Calculated properties

Calculations on the (010) surface of HgSbTeI [Cm] (10.6 Å film) with revTPSS yield an ionisation energy of 4.88 eV.
With DFT (PBEsol), we obtain for Hf3GaN2 [P63/mmc] a single-crystal elastic constant C33 of 313.5 GPa, a single-crystal elastic constant C44 of 139.2 GPa and a polycrystalline Poisson's ratio ν (Hill average) of 0.236.
With hybrid DFT (HSE06), we obtain for the (100) surface of ZrNb2C2 [Immm] (9.7 Å film) an electronic DOS in a window of about ±0.2 eV centered on the Fermi energy of 0.310 states/eV per atom.
Calculations on the (112̄0) facet of TlNiGaF₆ [P312] (10.4 Å slab) with HISS yield a largest local magnetic moment (spin contribution) of 1.818 μ_B.